{"compound": "Ba3SiSe", "space_group": "P3m1", "method": "PBE", "mass density [g/cm³]": 4.322, "mean nearest-neighbour distance [angstrom]": 3.285, "cell parameter a [angstrom]": 5.167}
{"compound": "LaInV2O8 (lanthanum indium vanadium oxide)", "space_group": "No. 119", "method": "PBEsol", "mass density [g/cm³]": 4.919, "mean nearest-neighbour distance [angstrom]": 1.814, "cell parameter a [angstrom]": 7.150, "c-axis length [angstrom]": 6.387, "avg. NN distance at the In site (8 neighbors) [angstrom]": 2.353}